## pyrite-type PtSb2 [Pa-3], Sn substituting for Sb, 1 in 16
PET-OMat-S (machine-learned potential) results
substitution energy: 0.2 eV

## RuTiGe [P4/nmm], point defect Zn_Ge, 1 in every 8 substituted
rev-vdW-DF2 results
remark: doubtful: it includes the strain energy of another functional's geometry
substitution energy: 1.1 eV

## L21 FeCo₂Si, point defect Ni_Fe, 1 in every 8 substituted
r²SCAN+rVV10 results
remark: doubtful: it includes the strain energy of another functional's geometry
substitution energy: 0.6 eV

## ZnMgTe₂ [P-4m2], point defect As_Te, 1 in every 16 substituted
PET-OMat-S+D3(BJ) (machine-learned potential) results
substitution energy: 1.1 eV

## mercury telluride [F-43m], point defect Cu_Hg, 1 in every 16 substituted
DFT (PBEsol) results
substitution energy: 0.3 eV

## HfNb₃O₈ [Immm], point defect N_O (site 3 of 5), 1 in every 16 substituted
SevenNet-0 (machine-learned potential) results
substitution energy: 3.0 eV

## Hg₂Cd₅SeTe₆ [Imm2], point defect Bi_Te (site 1 of 3), 1 in every 12 substituted
DFT (PBE) results
substitution energy: 1.6 eV

## AlB₄Sb₅ [Cm], point defect S_Sb (site 2 of 5), 1 in every 15 substituted
DFT (PBE) results
substitution energy: 1.0 eV

## Cu₂ClBr [P4₂cm], point defect Ag_Cu, 1 in every 16 substituted
SevenNet-l3i5+D3(BJ) (machine-learned potential) results
substitution energy: 0.1 eV

## Al₅P₄As [R3m], point defect Ge_P (site 1 of 4), 1 in every 12 substituted
revPBE results
remark: doubtful: it includes the strain energy of another functional's geometry
substitution energy: 2.3 eV

## Cd₂Mg₂STe₃ [Pmm2], point defect Ga_Cd (next to 4 Te), 1 in every 8 substituted
DFT (PBEsol) results
remark: doubtful
substitution energy: 0.9 eV

## alpha-silver aluminate, point defect Sc_Al, 1 in every 7 substituted
MACE-MPA-0 (machine-learned potential) results
substitution energy: -0.8 eV

## Ga₄Se₃S [P3m1], point defect Hg_Ga (site 2 of 4), 1 in every 16 substituted
DFT (LDA) results
remark: doubtful: it includes the strain energy of another functional's geometry
substitution energy: 1.3 eV

## AlInPSb [P3m1], point defect Pb_In, 1 in every 9 substituted
DFT (LDA) results
remark: doubtful: it includes the strain energy of another functional's geometry
substitution energy: 1.1 eV

## FeB-type YNi [Pnma], La substituting for Y, 1 in 16
SevenNet-0 (machine-learned potential) results
substitution energy: 0.3 eV

## rock-salt lead telluride [Fm-3m], point defect In_Pb, 1 in every 16 substituted
SevenNet-0 (machine-learned potential) results
substitution energy: 0.3 eV